- monoclinic Au3GdO6 in #15: HSE06 hybrid DFT calculated band gap with spin-orbit coupling 2.84 eV
- triclinic SnNH3ICl in #1: rev-vdW-DF2 density 3.53 g/cm³, energy above competing phases 6 meV/atom
- cubic Hg3Ca3Sb4 in #220: r2SCAN meta-GGA volume 27.6 Å³ per atom
- monoclinic VNbTiO6 in #4: HSE06 hybrid DFT calculated band gap 2.22 eV